compound	case	functional	remark	isotropic ⁵⁵Mn hyperfine coupling a [MHz]	axial ⁵⁵Mn hyperfine coupling b (A∥ = a + 2b) [MHz]
wurtzite gallium(III) nitride	manganese–calcium complex (Mn_Ga–Ca_Ga), charge -1, spin 2, about Cs symmetry, nucleus: Mn with 4 N at 1.87 to 2.04 Å, part of the defect and with the most spin	r2SCAN on HSE06 geometries	transition-metal guests' couplings missed their lab check; the orbital term is left out, and may be large	-68.7	17.9